Simulation summary

Q: What does DFT-r2SCAN give for a (3 0 -1) slab of C2Lu3 [C2/m]?
A: The electron work function is 3.29 eV.